Simulation summary

intermetallic TaVCo₆ (Cmmm, #65), 1/1 superlattice by DFT-PBEsol -> average distance from Ta to its 12 nearest neighbors 2.528 angstrom